Calculations on the reaction WF6 → WF5* + F* (dissociative adsorption) on bare Cu2O(111) (1.24 nm² cell) with RPBE//r2SCAN+rVV10 (remark: r2SCAN+rVV10 missed its lab check on barriers; other bonds change too) yield an activation barrier (from the adsorbed state) of -0.05 eV, a transition-state energy (relative to the separated reactants) of 0.08 eV, a reverse barrier of 0.27 eV and an overall barrier (largest rise from any state to a later one) of 0.13 eV. Calculations on P_i diffusion in cubic titanium(III) nitride (TiN) (Fm-3m, cubic) (at rest P takes a site of N and pushes that atom out, at the highest saddle for diffusion in three dimensions, P next to 2 N and 2 Ti) with r2SCAN yield a vibrational energy ħω of P in the fixed host (lower of two modes across the path) of 35 meV and a vibrational energy ħω of P in the fixed host (higher of two modes across the path) of 88 meV.